Computed values

PBEsol gives Be at the coincidence-site-lattice interface Cu(111)/bcc Ta(110) (areal solute density 1/0.78 nm⁻², commensurate 14:10 surface cells, θ = 10.2°, ε(Ta) = 3.1%, -2.7%) (remark: not checked against measurements; an idealized interface, with no sites tried inside the Ta) a solute segregation energy to the lowest-energy site from a substitutional site in bulk Cu (negative if bound) of -0.24 eV.

r2SCAN-D4//ωB97X-D3(BJ) predicts that the gas-phase reaction MoH2Cp2 + Si(OCH3)(OSiH3)3 → MoH(CH3O)Cp2 + SiH(OSiH3)3 (second reactant: a molecular model of a methoxy group; surface modeled: silica) (remark: not checked against measurements) has an enthalpy of reaction at 298 K of 130.0 kJ/mol.

optB88-vdW//rev-vdW-DF2 predicts that the reaction Rh(EtCp)(cod)* → Rh(cod)* + (EtCp)* on Rh(111) precovered with 7.6 O per nm² (1.57 nm² cell, cod: 1,5-cyclooctadiene) (remark: the same calculation in rev-vdW-DF2 missed its lab check on clean surfaces' barriers; includes a transfer of charge that depends on the cell, and is probably overstated; the layer has a lower arrangement that the search missed; the layer rearranges into a higher form than its reference, and a lower one may exist; the search may have missed a lower arrangement of the layer; the saddle is mainly another motion than the bond's breaking) has a reaction barrier measured from the adsorbed reactant of 1.42 eV.

r2SCAN molecular dynamics predicts that one impact of a neutral 25 eV Ar atom on hydroxylated m-HfO<sub>2</sub>(-111) slab, 2.3 OH nm⁻² terminal and 2.3 OH nm⁻² bridging, after exchanging 4.6 OH per nm² for F (impinging normally, impact parameters 1.81 Å (O, 0.2 Å below the top) and 0.91 Å (O, 1.0 Å below the top), slab 0 K) (remark: one trajectory, not a mean) has a max. Ar depth relative to the highest host atom (positive below, negative above) of 0.03 angstrom, a nearest approach of the impinging particle to any fluorine atom of 2.06 angstrom, a nearest approach of the impinging particle to any hafnium atom of 1.79 angstrom, a nearest approach of the impinging particle to any oxygen atom of 1.76 angstrom, a peak recoil kinetic energy of any single O atom in the slab of 5.79 eV and a peak recoil kinetic energy of any single Hf atom in the slab of 3.23 eV.

ωB97M-V//ωB97X-D3(BJ) predicts that the gas-phase dissociation La(OH)(OEt)2⁺ → La(OEt)2⁺ + OH (remark: not checked against measurements) has a ΔE<sub>diss</sub>(0 K) of 1.71 eV.

r2SCAN gives an O atom (bonded to 3 Ga; 3.45 Å from the defect) at interstitial H (charge +1; as a hydroxyl; nearest metals Ga at 2.5 Å, Ga at 2.5 Å, Ga at 2.8 Å, Ga at 2.8 Å and In at 3.0 Å) in amorphous mixed oxide of indium, gallium and zinc in the atomic proportions 1:4:1 (remark: such values missed their lab check; a learned potential made the glass) a NQCC C_Q for ¹⁷O of 6.31 MHz and an EFG tensor asymmetry of 0.31.

HSE06 ΔSCF on r2SCAN+rVV10 geometries gives a surface Zn atom (bonded to 2 O and 2 F, and to F of the adsorbate; 2.7 Å below the adsorbate-free surface's top heavy atom) beside reacted XeF2 (split into FXe (on O) and F (on Zn)) on fluorinated wurtzite ZnO(10-10), with 11.9 F per nm² (coverage 0.75 per nm²) (remark: its lab check passed, but had no case like this; the surface is metastable, as it has a lower form; its calibration, in a metal, may not carry over; other products may be lower) a BE(Zn 2p3/2) relative to E<sub>vac</sub> of the surface prior to adsorption (single-line experimental calibration) of 1028.85 eV.

LC-ωPBE predicts that a Si dangling bond (backed by three Si, a centre of the Pb family) near the interface of Si(110)/SiO<sub>2</sub> interface (0.9 Å into the Si from interface 1, total charge 0, reaction: Si• + H2 → Si-H + H) (remark: one path at one site in one model; the same calculation in HSE06 missed its lab check) has an E(separated products) − E(separated reactants) of 0.96 eV.

PBEsol on rescaled r2SCAN geometries gives vacancy-trapped carbon in Re (space group P6<sub>3</sub>/mmc, #194) (C coordination: 5 Re, incl. E<sub>f</sub>(vacancy), C source: CH<sub>4</sub>, H<sub>2</sub> released) (remark: not checked against measurements) a solution energy E<sub>sol</sub> excluding zero-point energy of 4.39 eV and an energy of solution corrected for zero-point vibrations using r2SCAN frequencies of 3.85 eV.

rev-vdW-DF2 gives an ordered monolayer of the thiol C18H38S (R-SH → RS* + ½ H2, R = octadecyl) on bare Ni(111) substrate (areal density 5.5 nm⁻², 2-molecule supercell) (remark: this kind of calculation missed its lab check; such tilts were far too large) an average tilt of the tails away from the perpendicular to the surface of 21 deg.

ωB97M-V/SMD//B3LYP-D4 with no outer waters and a literature proton hydration energy gives the acid ionization [Zr(C<sub>2</sub>H<sub>4</sub>NO<sub>2</sub>)<sub>2</sub>(OH)<sub>2</sub>(H<sub>2</sub>O)](aq) ⇌ H⁺(aq) + [Zr(C<sub>2</sub>H<sub>4</sub>NO<sub>2</sub>)<sub>2</sub>(OH)<sub>3</sub>]⁻(aq) (ligand, in any protonation state: glycinate) (remark: this method missed its lab check; the method's mean absolute error on like measurements is 4.1 log units) an acid ionization constant (pK_a) at 25 °C of 4.6 and a standard Gibbs free energy of reaction at 25 °C of 26.5 kJ/mol.

rev-vdW-DF2//r2SCAN+rVV10 gives Ge(100)-(2×1), with one Cl on each dimer atom, after replacing 3.1 Cl per nm² by F (1.28 nm² cell) (remark: r2SCAN+rVV10 missed its lab check on level shifts) a modification-induced vacuum level shift, measured against the potential deep inside the slab of 0.32 eV.